DFT results

HISS run on β-gallium sesquioxide, Li_Ga–V_O, mean bond lengths 1.84 Å to the 4 O neighbours of the Ga site and 1.91 Å to the 3 Ga neighbours of the O site, net magnetization 2 μB at charge +2 and 1 μB at charge +1 (remark: the host also self-traps holes; such barriers missed their lab check, and real ones can be far lower) finished: classical hole capture barrier at charge +1 from the configuration coordinate diagram = 0.00 eV, Marcus activation energy for hole capture by the defect in charge state +1 = 0.01 eV
PBEsol ΔSCF on r2SCAN+rVV10 geometries run on amorphous Ta2O5 with 4.7 OH per nm², C atom (in C7H12HfNO; bonded to 3 H and N; one of 2 alike) of the adsorbed product of the step O-Hf(C5H5)(NMe2)2* + H2O → O-Hf(C5H5)(NMe2)(OH)* + HNMe2 (earlier: HfCp(NMe2)3 binds at O-H and loses NMe2 as HNMe2), coverage 0.79 per nm² (remark: not checked against measurements; one small patch, and a learned potential made the glass; the surface is metastable, as it has a lower form; the product may have lower forms) finished: C 1s BE shift with respect to C attached to 3 H and one N in the free CpHf(NMe2)3 molecule = -0.57 eV
LAK on r2SCAN geometries run on a-In-Ga-O (cation ratio In:Ga = 1:5), O atom (bonded to 1 In and 2 Ga at 1.85 to 2.17 Å), undefected host, quenched structure no. 5 (remark: such values missed their lab check; a learned potential made the glass) finished: ¹⁷O QCC (C_Q) = 5.81 MHz
HSE06 on r2SCAN geometries run on InGaZnO4 with an amorphous structure, O atom (bonded to 1 In, 1 Ga and 1 Zn; 3.55 Å from the defect) at an O vacancy holding one H (charge -1; as H on metal; the missing O was bonded to 2 In and 2 Zn; nearest metals Zn at 1.8 Å, Zn at 2.0 Å, In at 2.1 Å, In at 2.6 Å and Zn at 3.8 Å) (remark: such values missed their lab check; a learned potential made the glass; it may ionize in a larger cell; metals trap two of the electrons, and in HSE06 such forms are almost never as stable as charge +1; the sign means little, as η is near 1) finished: ¹⁷O QCC (C_Q) = -4.49 MHz
r2SCAN run on zinc-blende AlAs (F-43m), Cr on Al's site, net spin 3 μB at charge 0 and 4 μB at charge -1 (remark: such barriers missed their lab check, and real ones can be far lower) finished: non-radiative electron-capture barrier by Marcus theory, starting from charge state 0 = 0.49 eV, Marcus activation energy for hole capture by the defect in charge state -1 = 1.11 eV
r2SCAN run on SiO2/Si0.5Ge0.5(001) strained to Si, Si dangling bond (backed by two Si and one Ge, a centre of the Pb family) near the interface, 0.9 Å into the Si0.5Ge0.5 from interface 1, total charge 0, reaction: Si-H + H2O → Si-OH + H2 (remark: one path at one site in one model; not checked against measurements) finished: reverse reaction barrier = 1.85 eV
DD-PBE0 on HSE06 geometries run on tetragonal strontium titanium trioxide, Cr_Ti, charge -1, spin 3/2, about C1 symmetry, nucleus: Cr with 6 O at 1.97 to 1.99 Å, part of the defect and with the most spin (remark: not checked against measurements; some of the distortion may be the host's own; its structure isn't quite that of the measured centre) finished: nuclear quadrupole coupling e²qQ/h of ⁵³Cr = 0.63 MHz
harmonic transition-state theory on r2SCAN+rVV10//rev-vdW-DF2 run on reaction Al(Me-amd)(CH3)2* → Al(CH3)2* + Me-amd* on Al/Cu-terminated η2-CuAl(001) (axes b < c < a), Me-amd: N,N'-dimethylacetamidinate (remark: the same calculation in rev-vdW-DF2 missed its lab check on barriers; no saddle was found on the path) finished: lg(k_fwd/s⁻¹) at 200 °C = 11.9, lg(k_fwd/s⁻¹) at 300 °C = 12.4, lg(k_fwd/s⁻¹) at 400 °C = 12.8, log10 of the reverse rate coefficient in s⁻¹ per surface site at 300 °C, for unit coverages of the reacting species = 9.8, log10 of the reaction probability per gas-surface collision at 300 °C = 0.0
r2SCAN run on an extra V atom in amorphous Ti38B25N37, relaxed from the largest voids, mean over sites (remark: this method missed its lab check; a learned potential made the glass; the glass settled further at some sites; single hops understate the barrier to diffusion) finished: activation energy of the lowest-barrier elementary jump = 2.06 eV, E_sol at the saddle point of the easiest hop, referenced to bulk V = 1.34 eV
ωB97X-D3(BJ) run on the gas-phase oxidative addition Ir(C2H4)(acac) + CH4 → IrH(C2H4)(acac)(CH3), acac: acetylacetonate finished: reaction entropy change ΔS at 298 K and a pressure of 1 bar = -131.7 J/(mol K), ΔZPE of reaction = 3.7 kJ mol⁻¹
r2SCAN run on Au (gold) (Fm-3m, no. 225), (110) facet, Au atom 1.12 Å beneath the outermost atom of a slab with a stepped cut, thickness 16.0 Å, in-plane cell 2.92 Å × 8.25 Å finished: Bader effective charge Q = -0.01 e, minimum Au-Au distance = 2.794 Å
r2SCAN run on amorphous indium gallium zinc oxide with an atomic ratio of In:Ga:Zn = 2:1:3, O atom (bonded to 2 In and 2 Ga; 3.21 Å from the defect) at an O vacancy (charge 0; the missing O was bonded to 1 In and 3 Zn; nearest metals In at 1.4 Å, Zn at 1.9 Å, Zn at 2.0 Å, Zn at 2.2 Å and Zn at 3.2 Å) (remark: such values missed their lab check; a learned potential made the glass) finished: ¹⁷O QCC (C_Q) = -3.50 MHz, ηQ = 0.70
LAK on r2SCAN geometries run on a-In-Zn-O (cation ratio In:Zn = 2:1), O atom (bonded to 2 In and 2 Zn; 3.75 Å from the defect) at an O vacancy holding two H (charge +2; as one H on metal and a hydroxyl; the missing O was bonded to 4 In; nearest metals In at 1.9 Å, In at 2.0 Å, In at 2.4 Å, In at 2.6 Å and In at 3.3 Å) (remark: such values missed their lab check; a learned potential made the glass; includes a lasting rearrangement of the glass; the sign means little, as η is near 1) finished: ¹⁷O QCC (C_Q) = -3.97 MHz
r2SCAN+rVV10 run on OH-terminated anatase TiO2(001) (4.7 terminal OH nm⁻²), Ti atom (in C11H19O2Ti; bonded to 2 O and 5 C, and to O of the surface) of the adsorbed product of the step O-Ti(C5Me5)(OMe)2* + H2O → O-Ti(C5Me5)(OH)(OMe)* + MeOH (earlier: Ti(C5Me5)(OMe)3 binds at O-H and loses OMe as MeOH), surface coverage 0.78 nm⁻² (remark: the real surface's full reconstruction is left out; the product may have lower forms) finished: shortest Ti–O bond length = 1.78 Å, largest bond length d(Ti–O) = 2.00 Å, shortest Ti–C bond length = 2.32 Å, largest bond length d(Ti–C) = 2.42 Å, distance from adsorbate Ti to the bonded surface O atom = 1.83 Å, vertical position with respect to the top non-H surface atom prior to adsorption = 1.4 Å
RPBE at r2SCAN's lattice run on cubic Y2O3 (Ia-3), Al on Y's site next to Al on Y's site, charge 0, C1 symmetry (remark: the structure may be metastable in r2SCAN) finished: mean Al–O distance over 4 neighbors of the defect Al with the shorter nearest-O distance = 1.865 Å, ⟨d(Al–O)⟩ (2 neighbors, defect Al with the larger minimum Al–O distance) = 1.872 Å
rev-vdW-DF2//r2SCAN+rVV10 run on fivefold site of ScF3(100), ligand transfer F* + TiCl4 → Cl* + TiFCl3, which hands Cl to a top Sc atom (originally bonded to 5 F; already with 2 Cl in place of as many F), A = 1.62 nm² per surface cell (remark: not checked against measurements) finished: energy of adsorption before the reaction step (negative if bound) = -0.93 eV